Calculations on monoclinic Fe2CoNi8 (C2/m, No. 12) with r²SCAN + SOC yield a Fe orbital moment for magnetization along [1 0 0.13] of 0.052 μ_B, a Co orbital moment for magnetization along [1 0 0.13] of 0.066 μ_B and a Fe orbital moment for magnetization along the b axis of 0.052 μ_B.
With r²SCAN + SOC, we obtain for orthorhombic VCoNiRh (Pmmm, No. 47) a Ni orbital moment for magnetization along the b axis of 0.017 μ_B and a Rh orbital moment for magnetization along the b axis of 0.024 μ_B.
Calculations on rhombohedral KGdSe2 (R-3m, No. 166) with r²SCAN + SOC yield a μ_orb of Gd (spins ∥ [1 2 −4]) of 0.020 μ_B and a Gd orbital moment for magnetization along [0.50 1 0.01] of 0.018 μ_B.
Calculations on tetragonal V3MnAl2 (P4mm, No. 99) with r²SCAN + SOC yield a manganese orbital moment m_orb for S ∥ c of 0.012 μ_B and a Mn orbital magnetic moment (spin quantization axis along a) of 0.012 μ_B.
With r²SCAN + SOC, we obtain for tetragonal CrGa2 (P4/mmm, No. 123) a chromium orbital moment m_orb for S ∥ c of -0.016 μ_B and a Cr orbital magnetic moment (spin quantization axis along a) of -0.016 μ_B.
Calculations on tetragonal ScTaFeRu (P4mm, No. 99) with r²SCAN + SOC yield a μ_orb of Fe (spins ∥ [110]) of 0.014 μ_B and a μ_orb of Ru (spins ∥ [110]) of -0.001 μ_B.
Calculations on monoclinic MnGeSe3 (P21/m, No. 11) with r²SCAN + SOC yield a Mn orbital moment for magnetization along [1 0 −0.23] of 0.027 μ_B and a Mn orbital moment for magnetization along the b axis of 0.026 μ_B.
Calculations on CaFeAgP (P4/nmm) with r²SCAN + SOC yield a μ_orb of Fe (spins ∥ [1 −1 0]) of 0.060 μ_B and an iron orbital moment m_orb for S ∥ c of 0.049 μ_B.
Calculations on monoclinic Cr2NiRh6 (C2/m, No. 12) with r²SCAN + SOC yield a Cr orbital moment for magnetization along [−0.87 0 1] of 0.008 μ_B, a Ni orbital moment for magnetization along [−0.87 0 1] of 0.067 μ_B, a μ_orb of Cr (spins ∥ [101]) of 0.014 μ_B and a μ_orb of Ni (spins ∥ [101]) of 0.059 μ_B.
With r²SCAN + SOC, we obtain for orthorhombic YMoFe11 (Imm2, No. 44) a molybdenum orbital moment m_orb for S ∥ c of 0.011 μ_B and a Mo orbital moment for magnetization along the b axis of 0.011 μ_B.
Calculations on orthorhombic FeAlO3 (Pnma, No. 62) with r²SCAN + SOC yield a Fe orbital moment for magnetization along the b axis of 0.017 μ_B and a Fe orbital magnetic moment (spin quantization axis along a) of 0.017 μ_B.
Calculations on monoclinic Hf4Fe2Sn5 (P2/m, No. 10) with r²SCAN + SOC yield a Fe orbital moment for magnetization along [0.54 0 1] of 0.059 μ_B and a Fe orbital moment for magnetization along [1 0 −0.32] of 0.039 μ_B.
With r²SCAN + SOC, we obtain for tetragonal Cr2NiRh9 (P4/mmm, No. 123) a chromium orbital moment m_orb for S ∥ c of 0.010 μ_B.
Calculations on TiMn2Rh3 (P4/mmm) with r²SCAN + SOC yield a manganese orbital moment m_orb for S ∥ c of 0.013 μ_B and a Mn orbital magnetic moment (spin quantization axis along a) of 0.018 μ_B.
Calculations on tetragonal Ni4RhPt5 (P4/mmm, No. 123) with r²SCAN + SOC yield a rhodium orbital moment m_orb for S ∥ c of 0.060 μ_B and a Rh orbital magnetic moment (spin quantization axis along a) of 0.040 μ_B.
Calculations on Fe2CoRh (P4/mmm) with r²SCAN + SOC yield an iron orbital moment m_orb for S ∥ c of 0.064 μ_B, a cobalt orbital moment m_orb for S ∥ c of 0.067 μ_B, a rhodium orbital moment m_orb for S ∥ c of 0.062 μ_B, a Fe orbital magnetic moment (spin quantization axis along a) of 0.063 μ_B and a Rh orbital magnetic moment (spin quantization axis along a) of 0.061 μ_B.
With r²SCAN + SOC, we obtain for rhombohedral TiNb3Fe8 (R3m, No. 160) a titanium orbital moment m_orb for S ∥ c of -0.023 μ_B and a Ti orbital magnetic moment (spin quantization axis along a) of -0.020 μ_B.
With r²SCAN + SOC, we obtain for Rh3PdPt12 (P4/mmm) a palladium orbital moment m_orb for S ∥ c of -0.013 μ_B and a μ_orb of Pd (spins ∥ [110]) of -0.025 μ_B.
With r²SCAN + SOC, we obtain for orthorhombic Zr2Co2Al (Cmmm, No. 65) a zirconium orbital moment m_orb for S ∥ c of -0.006 μ_B and a Zr orbital moment for magnetization along the b axis of -0.009 μ_B.
Calculations on tetragonal ScFe2RuC (P4/mmm, No. 123) with r²SCAN + SOC yield an iron orbital moment m_orb for S ∥ c of 0.049 μ_B.
With r²SCAN + SOC, we obtain for tetragonal CrMnRu4Ga2 (P4/mmm, No. 123) a Cr orbital magnetic moment (spin quantization axis along a) of -0.001 μ_B, a Mn orbital magnetic moment (spin quantization axis along a) of 0.024 μ_B, a Ru orbital magnetic moment (spin quantization axis along a) of 0.010 μ_B, a chromium orbital moment m_orb for S ∥ c of 0.003 μ_B, a manganese orbital moment m_orb for S ∥ c of 0.027 μ_B and a ruthenium orbital moment m_orb for S ∥ c of 0.012 μ_B.
With r²SCAN + SOC, we obtain for monoclinic Co3Ni4Ir (C2/m, No. 12) a μ_orb of Ir (spins ∥ [203]) of 0.049 μ_B and an Ir orbital moment for magnetization along [−0.04 0 1] of 0.085 μ_B.
With r²SCAN + SOC, we obtain for LaFe10Si2 (Immm) a lanthanum orbital moment m_orb for S ∥ c of -0.012 μ_B, a silicon orbital moment m_orb for S ∥ c of -0.003 μ_B, a La orbital moment for magnetization along the b axis of -0.010 μ_B and a Si orbital moment for magnetization along the b axis of -0.002 μ_B.
Calculations on Li3MnTaO6 (C2) with r²SCAN + SOC yield a μ_orb of Mn (spins ∥ [104]) of -0.013 μ_B and a Mn orbital moment for magnetization along the b axis of -0.017 μ_B.
Calculations on KRhF6 (R-3) with r²SCAN + SOC yield a Rh orbital moment for magnetization along [1 −0.01 0.52] of 0.137 μ_B, a F orbital moment for magnetization along [1 −0.01 0.52] of 0.015 μ_B, a Rh orbital moment for magnetization along [0.51 1 0] of 0.137 μ_B and a F orbital moment for magnetization along [0.51 1 0] of 0.013 μ_B.
With r²SCAN + SOC, we obtain for monoclinic NiIr2Zn (C2/m, No. 12) a Ni orbital moment for magnetization along [0.14 0 1] of 0.010 μ_B, an Ir orbital moment for magnetization along [0.14 0 1] of 0.052 μ_B, a Ni orbital moment for magnetization along the b axis of 0.014 μ_B and an Ir orbital moment for magnetization along the b axis of 0.054 μ_B.
With r²SCAN + SOC, we obtain for monoclinic CrVI6 (C2/c, No. 15) a V orbital moment for magnetization along the b axis of -0.006 μ_B, a μ_orb of Cr (spins ∥ [103]) of 0.057 μ_B and a μ_orb of V (spins ∥ [103]) of -0.010 μ_B.
With r²SCAN + SOC, we obtain for orthorhombic LaCo6Zn6 (Immm, No. 71) a La orbital moment for magnetization along the b axis of -0.008 μ_B and a La orbital magnetic moment (spin quantization axis along a) of -0.010 μ_B.
With r²SCAN + SOC, we obtain for tetragonal Mn3Ir (P4/mmm, No. 123) an iridium orbital moment m_orb for S ∥ c of 0.039 μ_B and an Ir orbital magnetic moment (spin quantization axis along a) of 0.047 μ_B.
Calculations on tetragonal MgZr2Fe (P4/mmm, No. 123) with r²SCAN + SOC yield a zirconium orbital moment m_orb for S ∥ c of -0.024 μ_B, a Zr orbital magnetic moment (spin quantization axis along a) of -0.022 μ_B and a Fe orbital magnetic moment (spin quantization axis along a) of 0.038 μ_B.
With r²SCAN + SOC, we obtain for orthorhombic CuMnHfSe4 (Imma, No. 74) a manganese orbital moment m_orb for S ∥ c of 0.018 μ_B, a Cu orbital magnetic moment (spin quantization axis along a) of 0.010 μ_B, a Mn orbital magnetic moment (spin quantization axis along a) of 0.017 μ_B and a Hf orbital magnetic moment (spin quantization axis along a) of -0.004 μ_B.
Calculations on monoclinic VAsTe4 (C2/m, No. 12) with r²SCAN + SOC yield a μ_orb of V (spins ∥ [103]) of 0.001 μ_B.